DFT results

According to r2SCAN+rVV10, Rb2InGe4As7 (Cm) (no spin) has a density of 4.65 g/cc and an energy of cohesion of 3.27 eV per atom.
According to HSE, Ag₂SiP₂ (I4̄2d, #122) (temperature: 300) has a c-axis κ_l at T = 300 K obtained by solving the BTE at the HSE06 level of 1.07 W/(m K).
According to HSE, MgLa₂GeO₆ (P2₁/c, #14) has a heat of formation of -2.95 eV per atom.
According to HSE, Al₂GeSe (I4̄2d, #122) has a theoretical direct gap E_g^dir of 1.99 eV.
According to r²SCAN, VTaGeC (P3̄m1, #164) has a bulk modulus of 205 GPa.
At the r²SCAN level, Mo₅Fe₃N₈ (C2/m, #12) shows a net spin moment of 0.00 μB/atom.
In the lab, MgCO3 (R-3c) shows a density of 3.009 g/cm³ (298 K, X-ray) and a cohesive energy of 2725 kJ/mol (standard enthalpy of atomisation). At the r2SCAN+rVV10 level, magnesite (magnesium carbonate) shows a density of 3.05 g/cc, a signed distance to the hull of all other phases (positive above) of -178 meV atom⁻¹ and an energy of cohesion of 5.87 eV per atom.
According to r2SCAN with the coupling to phonons, LaZnGa3 (I4mm) (spin-orbit: if heavy) has a Sommerfeld coefficient γ (r2SCAN, SOC-corrected where applicable) of 3.56 mJ/(mol K²).
According to r²SCAN, CdHgMg₂S₄ (I4̄2m, #121) has a G-modulus of 18 GPa and an E-modulus of 49 GPa.
According to r2SCAN+rVV10, HgMg₂S₃ (Fdd2, #43) has a heat of formation of -1.16 eV per atom.
At the r²SCAN level, TiSnO4 (I41/amd) shows a mean atomic volume of 12.3 Å³/atom.
At the r2SCAN, with independent particles level, HfTe₅ (hafnium pentatelluride) (Cmcm, #63) shows a film extinction coefficient at 365 nm of 1.78 and an index of refraction of the film at 365 nm of 2.59.
At the r²SCAN level, the (001) surface of Mg4Ti3O10 (Pbca) shows a specific surface energy of 1.17 J/m².
At the GW (G₀W₀@r2SCAN) level, AlNaP₂S₆ (P3̄1c, #163) (start: r²SCAN) shows a theoretical band gap of 4.21 eV.
According to r2SCAN+rVV10, LiSiS₂ (P2/c, #13) has a net spin moment of 0.00 μB/atom.
At the HSE level, stannite-type copper zinc germanium sulfide shows a net spin moment of 0.00 μB/atom.